DFT results

Fe8Zr2Si3Ge (Amm2) by rVV10 (remark: doubtful: it includes the strain energy of another functional's geometry) → energy of mixing from ZrFe4Si2 and ZrFe4Ge2 in the P42/mnm structure 1.390 meV/atom